We ran LDA on r2SCAN+rVV10 geometries on a polar o-phase (Pca21) HfO2 (001) film with 6 layers of metal ions and vacuum on both sides (polar c axis, 1 HF adsorbed on each surface per 26 Å² cell, surfaces labeled by the as-cut polarization) (remark: not checked against measurements; the film left that phase as it relaxed, and what it became depends on the search) and found that its surface excess energy per unit area relative to the parent crystal and gaseous HF at 0 K, averaged over both sides is 0.107 J/m² and its E_rel w.r.t. monoclinic P21/c bulk and HF(g) at 0 K is 77.7 meV per cation.